Q: What does PET-OMat-S (machine-learned potential) give for orthorhombic V7Al (space group Cmmm)?
A: The volume is 14 Å³ per atom.

Q: What does DFT-PBEsol give for rhombohedral Lu2AgC (space group R-3m)?
A: The volume is 19 Å³ per atom.

Task: estimate the vdW-DF result for tetragonal Na3H2F (space group I4/mmm).
Answer: volume 14 Å³ per atom

Task: estimate the HSE06+D3(BJ) result for BiSb3Se2Te4 (space group Pm).
Answer: volume 29 Å³ per atom